Computed values

We ran rVV10 on SnGe5P6 (Cm) (at 3 GPa) (remark: without LO-TO splitting) and found that its ω<sub>max</sub>(Γ) is 362 cm-1.

When MgZrNi<sub>2</sub> (Fm-3m, no. 225) (+0.75% shear strain between [001] and [110]) is calculated with vdW-DF2 (remark: without LO-TO splitting), the ω<sub>max</sub>(Γ) is 297 cm-1.

We ran DFT-r2SCAN on Sn3SiGe4 (Amm2) (+1% biaxial strain in the (100) plane, other dimensions held) (remark: without LO-TO splitting) and found that its ω<sub>max</sub>(Γ) is 335 cm-1.

We ran DFT-r2SCAN on CsCdAs (P4/nmm, no. 129) (remark: without LO-TO splitting) and found that its ω<sub>max</sub>(Γ) is 167 cm-1.

We ran PET-OMAD-S+D3(BJ) (machine-learned potential) on AgCuGa<sub>2</sub>S<sub>2</sub>Te<sub>2</sub> (C2, no. 5) (on the lattice of AgCuIn2S2Te2) (remark: without LO-TO splitting) and found that its ω<sub>max</sub>(Γ) is 266 cm-1.

We ran DFT-PBEsol on Ba<sub>2</sub>LaNbO<sub>6</sub> (R-3, no. 148) (-0.8% biaxial strain in the (0001) plane) (remark: without LO-TO splitting) and found that its ω<sub>max</sub>(Γ) is 763 cm-1.

When A15 Cr<sub>3</sub>Si (-3.6% biaxial strain in the (110) plane, other dimensions held) is calculated with DFT-r2SCAN (remark: without LO-TO splitting), the ω<sub>max</sub>(Γ) is 501 cm-1.

We ran DFT-PBEsol on CuSnPTe (R3m) (remark: without LO-TO splitting) and found that its ω<sub>max</sub>(Γ) is 337 cm-1.

We ran DFT-PBEsol on Lu2BiPO8 (C2) (remark: without LO-TO splitting) and found that its ω<sub>max</sub>(Γ) is 964 cm-1.

When TaNi<sub>2</sub>Ag (P4/mmm, no. 123) is calculated with DFT-PBEsol (remark: without LO-TO splitting), the ω<sub>max</sub>(Γ) is 212 cm-1.

We ran SevenNet-l3i5 (machine-learned potential) on A15 Ti<sub>3</sub>Ir (+2.4% biaxial strain in the (001) plane) (remark: without LO-TO splitting) and found that its ω<sub>max</sub>(Γ) is 363 cm-1.

We ran DFT-PBEsol on Li<sub>6</sub>AsSb (P-6m2, no. 187) (remark: without LO-TO splitting) and found that its ω<sub>max</sub>(Γ) is 463 cm-1.

When TlSbF6 (R-3m) (+1.5% shear strain between [1-100] and [11-20]) is calculated with DFT-PBEsol (remark: without LO-TO splitting), the ω<sub>max</sub>(Γ) is 604 cm-1.

We ran DFT-PBEsol on Sn3STe2 (Cm) (remark: without LO-TO splitting) and found that its ω<sub>max</sub>(Γ) is 181 cm-1.

When MgHg4Se2Te3 (I-4m2) is calculated with SevenNet-0 (machine-learned potential) (remark: without LO-TO splitting), the ω<sub>max</sub>(Γ) is 237 cm-1.

We ran EAM (force field) on ZrPtAl (P6<sub>3</sub>/mmc, no. 194) (remark: without LO-TO splitting) and found that its ω<sub>max</sub>(Γ) is 252 cm-1.

When Ga<sub>4</sub>AsPSb<sub>2</sub> (I-4, no. 82) (+1% uniaxial strain along [100]) is calculated with DFT-HSE06 (remark: without LO-TO splitting), the ω<sub>max</sub>(Γ) is 343 cm-1.

When Ba<sub>2</sub>Mn<sub>2</sub>FeCoP<sub>4</sub> (C222, no. 21) (at 3 GPa) is calculated with DFT-r2SCAN (remark: without LO-TO splitting), the ω<sub>max</sub>(Γ) is 444 cm-1.

We ran DFT-PBEsol on Y<sub>8</sub>Si<sub>5</sub>C (I-4, no. 82) (+2.4% biaxial strain in the (001) plane) (remark: without LO-TO splitting) and found that its ω<sub>max</sub>(Γ) is 329 cm-1.

When trigonal Se (P3121) (-3% biaxial strain in the (10-10) plane) is calculated with rev-vdW-DF2 (remark: without LO-TO splitting), the ω<sub>max</sub>(Γ) is 207 cm-1. When unstrained Se (trigonal selenium, P3121) is measured, the highest zone-centre phonon is 237 cm⁻¹ (single crystal, A1, Raman).

When SbBr<sub>3</sub> (P-1, no. 2) (at 3 GPa) is calculated with r2SCAN+D3(BJ) (remark: without LO-TO splitting), the ω<sub>max</sub>(Γ) is 206 cm-1.

When Ta<sub>2</sub>VSi<sub>2</sub> (P4/mbm, no. 127) is calculated with DFT-PBEsol (remark: without LO-TO splitting), the ω<sub>max</sub>(Γ) is 501 cm-1.

We ran DFT-r2SCAN on KRb3Cl4F4 (Amm2, no. 38) (remark: without LO-TO splitting) and found that its ω<sub>max</sub>(Γ) is 428 cm-1.

When PoSe<sub>2</sub> (C2/m, no. 12) is calculated with HSE06+D3(BJ) (remark: without LO-TO splitting), the ω<sub>max</sub>(Γ) is 220 cm-1.